DFT results

Q: What does DFT (r2SCAN) give for BaSrMgSi₂O₇ in P2₁?
A: The largest phonon frequency in the Brillouin zone is 1064 cm⁻¹, the zone-center wavenumber νLO of the highest longitudinal mode is 1064 cm⁻¹, the average phonon frequency is 423 cm⁻¹, the Debye characteristic temperature from the first moment of the phonon spectrum is 812 K, the largest gap in the vibrational density of states (VDOS) is 172 cm⁻¹ and the zero-point energy is 78.7 meV/atom.

Q: What does DFT (r2SCAN) give for CdO in P63mc?
A: The average phonon frequency is 254 cm⁻¹, the Debye characteristic temperature from the first moment of the phonon spectrum is 488 K, the largest gap in the vibrational density of states (VDOS) is 147 cm⁻¹, the zero-point energy is 47.3 meV/atom and the specific heat at constant volume at 298 K is 0.331 J g⁻¹ K⁻¹.
In experiments on CdO (NaCl structure, Fm-3m), the Debye temperature is 255 K (diffraction, neutral-atom scattering factors, X-ray Debye-Waller factors).